compound, space group, theory, remark, result
orthorhombic Ca2MgSn5, Pbam, r2SCAN, -, width of the photon-energy range with hyperbolic dispersion 0.00 eV; mean interband ε″ (800–2500 nm) 73
monoclinic CsRbNpS3, C2/c, r²SCAN+rVV10, -, avg. Bader vol. (Cs) 43.1 Å3; avg. Bader vol. (Rb) 29.3 Å3; avg. Bader vol. (Np) 22.4 Å3; avg. Bader vol. (S) 39.0 Å3
tetragonal Hf2Ta2Rh, I4/mmm, r2SCAN, -, DOS at the Fermi level (SOC included) 0.93 per eV per atom; cohesive energy with SOC 6.84 eV atom⁻¹
C12H11NO2, P-1, r²SCAN+rVV10 shifted to the HSE06 gap, -, direct optical absorption onset E_onset at 1 μm⁻¹ 3.41 eV; theoretical absorption onset energy minus bandgap 0.12 eV; direct optical absorption onset E_onset at 10 μm⁻¹ 3.43 eV; absorption coefficient at 589 nm from direct transitions 0.00 per μm; η_max of an ideal 0.5 μm thick solar cell (direct transitions only) 1.6 %
monoclinic CaCdCl4, P2/m, r²SCAN+rVV10 shifted to the HSE06 gap, -, c-axis refractive index at 589 nm 1.75; refractive index at 589 nm for light polarized along a 1.80; b-axis refractive index at 589 nm 1.80
trigonal MgCrPuO6, P-31c, r²SCAN+U, -, unsigned quadrupole coupling constant (QCC) of Cr 4.79 MHz; Cr NQR frequency ν_NQR (highest line) 2.39 MHz; electric field gradient (EFG) Vzz at oxygen nuclei 5.59 ×10²¹ V/m²; η of the EFG at O 0.53; unsigned quadrupole coupling constant (QCC) of O 3.46 MHz; O NQR frequency ν_NQR (highest line) 0.989 MHz
BaMg4Pd2, P42/mnm, r2SCAN, -, modulus of rigidity 23.7 GPa; E-modulus 61.5 GPa; Poisson's ratio σ 0.30; ρ 4.65 g/cm^3; inverse volume compressibility 50.9 GPa; elastic anisotropy index Aᵁ 0.37
hexagonal Na3TmSi2O7, P6_3, HSE06, 4f levels left out, theoretical bandgap 5.74 eV